Computed values

[r2SCAN+D3(BJ)] Ga2SnSi3O11 (P1), on the lattice of Al2SnSi3O11: theoretical electronic band gap = 3.04 eV
[DFT-r2SCAN] La2ZnSi (No. 123): theoretical electronic band gap = 0.00 eV